Calculated properties

r²SCAN predicts that Al8Fe4Er [I4/mmm, #139] (remark: 4f moments left out) has a total magnetic moment per atom of 0.54 μB/atom.
an optimally tuned hybrid with spin-orbit coupling gives La3BiO7 [Cmcm] a calculated bandgap of 3.32 eV.
TASK predicts that arsenopyrite-type rhodium diphosphide [P2$_1$/c] has a calculated bandgap of 0.44 eV. Experimentally, it has an optical gap of 1.0 eV (300 K, direct, approximate).
r2SCAN+rVV10 gives YZrN2 [R-3m] a volume per atom of 13.1 Å³ per atom.
PBE0 predicts that scheelite-type LiBiF$_4$ has a static ε$_r$ of 23.3.
r²SCAN predicts that Ti4CrTe2 [I4/mcm] has a density of 6.24 g/cm3, a decomposition energy ΔE$_d$ (compound minus competing phases) of 37 meV per atom, a cohesive energy of 4.29 eV/atom and a DOS(E$_F$) of 0.45 per eV per atom.
Boltzmann equation in r2SCAN gives Sc$_2$UO$_6$ [P321] (temperature: 300) a κ$_l$,avg at T = 300 K (r²SCAN) of 3.66 W/m-K, a lowest directional κ$_L$ at 300 K (r2SCAN, phonon BTE) of 3.57 W/m-K, a ratio of largest to smallest principal lattice thermal conductivity at 300 K from the phonon Boltzmann equation at the r²SCAN level of 1.08, a r2SCAN Boltzmann-equation mean phonon linewidth relative to frequency at 300 K of 2.31 % and a fractional contribution of intermode tunnelling to κ$_{ph}$ at T = 300 K from the phonon Boltzmann equation in r2SCAN of 16.42 %.
r2SCAN+rVV10 gives Pm$_4$HgS$_2$ (10-10) [P6$_3$/mmc] an E$_{vac}$ − E$_F$ of 2.98 eV.
r²SCAN gives CsCl-type MnHg (221) (remark: perhaps lowered by a distortion) a specific surface energy of 0.92 J m-2.
r2SCAN+rVV10, averaged at 300 K gives cinnabar (mercury(II) sulfide) [P3$_1$21] an average effective mass of holes of 1.69 m₀.
r2SCAN0 predicts that SrZn$_2$O$_3$ [Cmc2$_1$] (remark: without LO-TO splitting) has a highest Γ-point phonon frequency of 597 cm^-1.
r2SCAN+rVV10 gives arsenopyrite-type RuSbS a density of 7.70 g/cm3, a decomposition energy ΔE$_d$ (compound minus competing phases) of -36 meV per atom and a cohesive energy of 4.74 eV/atom. In experiments on RuSbS (P21/c), the density is 7.76 g/cm³ (arsenopyrite type, 298 K, X-ray density).